Calculated properties

MgSiO3 (space group R32) by rigid-ion Morse (force field) -> C44 46.17 GPa
Sn2ZnSe3 (space group P-3m1) by PET-OMAD-S (machine-learned potential) -> C44 27.49 GPa, ν_H 0.339, aggregate compressional wave velocity V_P 3.649 km s⁻¹, transverse sound velocity v_t of the polycrystalline aggregate 1.799 km s⁻¹, elastic Debye temperature θ_D 210.4 K
CrNbN2 (space group P-6m2) by MACE-MPA-0 (machine-learned potential) -> C44 92.67 GPa
magnesium tin nitride (MgSnN2) (space group P3m1) by PET-OMat-S+D3(BJ) (machine-learned potential) -> C44 49.96 GPa